Simulation summary

a 6-atom Ru cluster on graphene, unreacted with the surface
functional: DFT (PBEsol)
remark: the same calculation in r2SCAN+rVV10 missed its lab check
energy of the heaped or upright form less the flat-lying form: -2.13 eV

2-atom Cu cluster on the bare TiN(100) surface, no reaction with the surface
functional: r2SCAN+rVV10
remark: this method missed its lab check
energy of the heaped or upright form less the flat-lying form: 0.48 eV

cluster of 5 Re atoms on the bare (0001) surface of α-Al2O3, no reaction with the surface
functional: rev-vdW-DF2
remark: the same calculation in r2SCAN+rVV10 missed its lab check; the flat form isn't level
energy of the heaped or upright form less the flat-lying form: -0.63 eV

cluster of 4 Sn atoms on the clean (100) surface of distorted cubic TaN, no reaction with the surface
functional: r2SCAN+rVV10
remark: this method missed its lab check; the slab's magnetism may be an artefact; a soft, vacancy-free slab, unlike the real crystal
energy of the heaped or upright form less the flat-lying form: 0.43 eV

Ru5 cluster adsorbed on the clean (-111) surface of monoclinic ZrO2, no reaction with the surface
functional: r2SCAN+rVV10
remark: this method missed its lab check
energy of the heaped or upright form less the flat-lying form: -1.06 eV

a 5-atom Cu cluster on monolayer MoS2, unreacted with the surface
functional: r2SCAN+rVV10
remark: this method missed its lab check
energy of the heaped or upright form less the flat-lying form: -0.02 eV

a 3-atom Cu cluster on Si(100)-(2×1), with one H on each dimer atom, unreacted with the surface
functional: r2SCAN+rVV10
remark: this method missed its lab check; rests on an intact structure that is metastable against reacting with the surface; the flat form isn't level
energy of the heaped or upright form less the flat-lying form: 0.56 eV

a 5-atom Cu cluster on monolayer WSe2, unreacted with the surface
functional: r2SCAN+rVV10
remark: this method missed its lab check; the flat form isn't level
energy of the heaped or upright form less the flat-lying form: -0.05 eV

6-atom Rh cluster on the bare GaN(10-10) surface, no reaction with the surface
functional: rev-vdW-DF2
remark: the same calculation in r2SCAN+rVV10 missed its lab check; a larger cell may hold a lower, longer shape; the flat form isn't level
energy of the heaped or upright form less the flat-lying form: 0.35 eV

2-atom Co cluster on α-cristobalite SiO2(101) with 4.9 F per 100 Å², no reaction with the surface
functional: HSE06+D3(BJ)//r2SCAN+rVV10
remark: the same calculation in r2SCAN+rVV10 missed its lab check; the flat form isn't level
energy of the heaped or upright form less the flat-lying form: -0.03 eV

2-atom Ru cluster on the bare MgO(100) surface, no reaction with the surface
functional: r2SCAN+rVV10
remark: this method missed its lab check
energy of the heaped or upright form less the flat-lying form: 1.05 eV

Ru cluster with 5 atoms on Cu(111), no reaction with the surface
functional: RPBE
remark: the same calculation in r2SCAN+rVV10 missed its lab check; the program warned about an electronic state; its magnetic state differs between methods
energy of the heaped or upright form less the flat-lying form: -0.07 eV

iridium cluster (n = 3) on a monolayer MoSe2 support, no reaction with the surface
functional: DFT (PBEsol)
remark: the same calculation in r2SCAN+rVV10 missed its lab check; the flat form isn't level
energy of the heaped or upright form less the flat-lying form: -0.71 eV

a 4-atom Au cluster on monolayer h-BN, unreacted with the surface
functional: HSE06+D3(BJ)//r2SCAN+rVV10
remark: the same calculation in r2SCAN+rVV10 missed its lab check; the flat form may be barely stable, or a saddle
energy of the heaped or upright form less the flat-lying form: -0.48 eV

In cluster with 4 atoms on W(110), no reaction with the surface
functional: RPBE
remark: the same calculation in r2SCAN+rVV10 missed its lab check
energy of the heaped or upright form less the flat-lying form: 0.77 eV

a 3-atom Ag cluster on bare β-Si3N4(0001), unreacted with the surface
functional: DFT (PBEsol)
remark: the same calculation in r2SCAN+rVV10 missed its lab check; the surface is metastable, as it has a lower form; the flat form isn't level
energy of the heaped or upright form less the flat-lying form: 1.24 eV